{"formula": "single Nb adatom at a square-microfacet (A-type) step on the Co(0001) surface", "xc": "RPBE", "nearest-neighbour distance to Co at the foot of the step [Å]": 2.37, "Bader atomic charge at the step foot [e]": 0.77, "absolute Hirshfeld spin moment at the foot of the step [μ_B]": 1.04}